DFT results

Zr(NEtMe)4 adsorbed on a free monolayer of WS2, associative (non-dissociative) adsorption at 0.72 nm⁻² by r2SCAN+rVV10 → shortest nonbonded H···S distance between adsorbate H and surface S 2.79 Å, largest Δr(Zr–N) upon adsorption 0.017 Å, largest Δr(C–H) upon adsorption 0.010 Å